According to r2SCAN+rVV10, Ga3PTe3 (Cm) has a mean atoms-in-molecules (AIM) charge on Ga of 0.74 e, a mean atoms-in-molecules (AIM) charge on P of -0.86 e and a mean atoms-in-molecules (AIM) charge on Te of -0.46 e. At the r2SCAN meta-GGA level, Ba3In(BO3)3 (R-3) shows a mean atoms-in-molecules (AIM) charge on Ba of 1.62 e, a mean atoms-in-molecules (AIM) charge on In of 2.02 e, a mean atoms-in-molecules (AIM) charge on B of 2.39 e and a mean atoms-in-molecules (AIM) charge on O of -1.56 e. According to r2SCAN+rVV10, Sn2Se3 (Pnma) has a mean atoms-in-molecules (AIM) charge on Sn of 1.12 e and a mean atoms-in-molecules (AIM) charge on Se of -0.75 e. At the r2SCAN meta-GGA level, tetragonal PrVO4 (I4_1/amd) shows a mean atoms-in-molecules (AIM) charge on Pr of 2.31 e, a mean atoms-in-molecules (AIM) charge on V of 2.26 e and a mean atoms-in-molecules (AIM) charge on O of -1.14 e. According to r2SCAN meta-GGA, Cs2PbO3 (Cmcm) has a mean atoms-in-molecules (AIM) charge on Cs of 0.84 e, a mean atoms-in-molecules (AIM) charge on Pb of 1.91 e and a mean atoms-in-molecules (AIM) charge on O of -1.20 e. At the r2SCAN+rVV10 level, Sr2Ag2BiAs (P-6m2) shows a mean atoms-in-molecules (AIM) charge on Sr of 1.43 e, a mean atoms-in-molecules (AIM) charge on Ag of -0.34 e, a mean atoms-in-molecules (AIM) charge on Bi of -0.95 e and a mean atoms-in-molecules (AIM) charge on As of -1.24 e. At the r2SCAN meta-GGA level, Ir2SnGe (Pmmn) shows a mean atoms-in-molecules (AIM) charge on Ir of -0.77 e, a mean atoms-in-molecules (AIM) charge on Sn of 0.92 e and a mean atoms-in-molecules (AIM) charge on Ge of 0.63 e. According to r2SCAN+U, V2O(PO4)2 (Pnma) has a mean atoms-in-molecules (AIM) charge on V of 2.28 e, a mean atoms-in-molecules (AIM) charge on P of 3.89 e and a mean atoms-in-molecules (AIM) charge on O of -1.37 e. According to r2SCAN+rVV10, Fr4P2S6 (C2/m) has a mean atoms-in-molecules (AIM) charge on Fr of 0.83 e, a mean atoms-in-molecules (AIM) charge on P of 1.39 e and a mean atoms-in-molecules (AIM) charge on S of -1.02 e. At the r2SCAN meta-GGA level, Ca2MoNi3P4 (P-4m2) shows a mean atoms-in-molecules (AIM) charge on Ca of 1.39 e, a mean atoms-in-molecules (AIM) charge on Mo of 0.62 e, a mean atoms-in-molecules (AIM) charge on Ni of -0.10 e and a mean atoms-in-molecules (AIM) charge on P of -0.78 e. According to r2SCAN+rVV10, C9H16Cl2NO8Pr (P-1) has a mean atoms-in-molecules (AIM) charge on N of -1.33 e, a mean atoms-in-molecules (AIM) charge on H of 0.37 e, a mean atoms-in-molecules (AIM) charge on Pr of 2.38 e, a mean atoms-in-molecules (AIM) charge on C of 0.53 e, a mean atoms-in-molecules (AIM) charge on O of -1.27 e and a mean atoms-in-molecules (AIM) charge on Cl of -0.75 e. According to r2SCAN meta-GGA, La2CoCuGe4 (Amm2) has a mean atoms-in-molecules (AIM) charge on La of 1.51 e, a mean atoms-in-molecules (AIM) charge on Co of -0.34 e, a mean atoms-in-molecules (AIM) charge on Cu of -0.31 e and a mean atoms-in-molecules (AIM) charge on Ge of -0.59 e. According to r2SCAN+U, WP2O7 (Pa-3) has a mean atoms-in-molecules (AIM) charge on W of 2.74 e, a mean atoms-in-molecules (AIM) charge on P of 3.95 e and a mean atoms-in-molecules (AIM) charge on O of -1.52 e. At the r2SCAN meta-GGA level, ThCd2 (P6/mmm) shows a mean atoms-in-molecules (AIM) charge on Th of 1.17 e and a mean atoms-in-molecules (AIM) charge on Cd of -0.59 e. At the r2SCAN+rVV10 level, Rb2SrI3Br (Immm) shows a mean atoms-in-molecules (AIM) charge on Rb of 0.87 e, a mean atoms-in-molecules (AIM) charge on Sr of 1.53 e, a mean atoms-in-molecules (AIM) charge on I of -0.81 e and a mean atoms-in-molecules (AIM) charge on Br of -0.83 e. According to r2SCAN+rVV10, C17H12ClN3O5 (P-1) has a mean atoms-in-molecules (AIM) charge on C of 0.29 e, a mean atoms-in-molecules (AIM) charge on H of 0.16 e, a mean atoms-in-molecules (AIM) charge on O of -0.89 e, a mean atoms-in-molecules (AIM) charge on N of -0.75 e and a mean atoms-in-molecules (AIM) charge on Cl of -0.25 e.